Calculations on tetragonal SrCrSi$_4$O$_{10}$ in P4/ncc with vdW-DF-cx (remark: doubtful: it includes the strain energy of another functional's geometry) yield an E$_f$ of -2.70 eV per atom. With OFR2, we obtain for trigonal InAl$_3$As$_2$P$_2$ in P3m1 (-0.5% uniaxial strain along [11-20]) a directionally averaged hole effective mass (harmonic mean) of 0.354 m_0, an E$_{strain}$ of 0.226 meV per atom and a stress along the uniaxial loading direction (positive for tension) of -0.540 GPa.